At the r2SCAN+rVV10 level, SiCl4 adsorbed on non-crystalline HfO2 with 6.7 surface OH groups per square nanometer (1.19 nm² supercell) (remark: not checked against measurements; one patch of a glass that a learned potential made) shows an adsorption energy for molecular (undissociated) adsorption, negative if favorable of -1.48 eV.